Simulation summary

(010)-oriented Y₂Rh₂Zn surface (C2/c), t_film = 10.6 Å
functional: SG4
computed energy band gap: 0.00 eV

(010)-oriented Sc₆Sb₃AsSe₂ surface (C2/m), t_film = 17.7 Å
functional: r²SCAN+D3(BJ)
DOS near EF (about ±0.2 eV): 0.402 states/eV per atom

SnO2 (Fd-3m), (001) surface, 6.7 Å film
functional: LAK
ionization potential (IP): 6.52 eV
measured: SnO2 (P42/mnm): ionisation energy = 7.9 eV (valence band maximum relative to vacuum)

(100)-oriented Zr₂FeSi₂ surface (P4/mbm), t_film = 12.3 Å
functional: r²SCAN+rVV10
surface energy σ: 2.42 J/m2

(010)-oriented NaNiO₂ surface (Pmmn), t_film = 6.8 Å
functional: r²SCAN+rVV10
total magnetic moment per atom: 0.25 μB per atom

Hf₃ZrCr₂Mn₆ (R3m)
functional: GGA-PBEsol
total magnetic moment per atom: 0.31 μB per atom

Ca₂PtAs₂, (001)-cut slab, thickness ≈ 10 Å, indices referred to the ordered cell, Sb substituted for the outermost As
functional: HSE
computed energy band gap: 0.00 eV

(100)-oriented CrRu₂ surface (C2/m), t_film = 18.5 Å
functional: r²SCAN
computed energy band gap: 0.00 eV